We ran PET-OMat-S (machine-learned potential) on SbRh₃ (space group No. 221) and found that its volume is 15.5 A^3/atom.